Calculated properties

At the RPBE ΔSCF on r2SCAN+rVV10 geometries level, a C atom (bonded to H and 2 C, and to Ti of the surface) of intact adsorbed pyridine on bare C54-phase TiSi₂(001) (coverage 0.64 × 10¹⁴ cm⁻²) (remark: not checked against measurements; the thin slab distorts; the surface is metastable, as it has a lower form) shows a core-level C 1s binding-energy shift (relative to C bonded to H and 2 C in gaseous pyridine, 1.39 and 1.39 Å from its heavy neighbours, after adding the adsorbate-free surface's work function) of -3.00 eV.